DFT results

1. C₁₂H₁₀BrNO in P-1: hybrid DFT (HSE06) calculated band gap 3.50 eV
2. Sr3Al2O6 in I4/mmm: hybrid DFT (HSE06) calculated band gap 3.64 eV; vs lab value: Sr3Al2O6 (Pa-3): band gap 6.3 eV
3. CaScMg₂ in P4/mmm: DFT (r2SCAN) plasma frequency 4.35 eV, rms Fermi velocity 5.23 ×10⁵ m/s, resistivity times mean free path 14.1 ×10⁻¹⁶ Ω m², lowest plasma frequency 3.76 eV, highest plasma frequency 4.61 eV, resistivity times mean free path along best axis 12.7 ×10⁻¹⁶ Ω m²
4. In₂Nb₃F₉ in C2/m: DFT (r2SCAN) mean Bader basin volume (In) 31.1 Å³, mean Bader basin volume (Nb) 12.4 Å³, mean Bader basin volume (F) 15.7 Å³
5. K₃Li(SeO₃)₂ in P-3m1: DFT (r2SCAN) mean electron mass 1.40 m_e
6. BaAgAl2 in R-3m: DFT (r2SCAN) plasma frequency 4.15 eV, rms Fermi velocity 6.42 ×10⁵ m/s, resistivity times mean free path 20.4 ×10⁻¹⁶ Ω m², lowest plasma frequency 2.82 eV, highest plasma frequency 4.67 eV, resistivity times mean free path along best axis 17.0 ×10⁻¹⁶ Ω m²
7. PaTcIn in C2/m: DFT (r2SCAN) resistivity times mean free path along worst axis 33.9 ×10⁻¹⁶ Ω m²
8. β-PbTeO₃: r²SCAN shifted to the HSE06 gap refractive index at 589 nm (across c) 2.30, refractive index at 589 nm (along c) 2.26; vs lab value: PbTeO3 (plumbotellurite, α, orthorhombic): refractive index 2.23 (at 589 nm)